Computed values

monoclinic Ta3Nb3W in Cm by BEEF-vdW (remark: doubtful: it includes the strain energy of another functional's geometry) -> mixing enthalpy with respect to C2/m Ta6W and C2/m Nb6W 5.180 meV atom⁻¹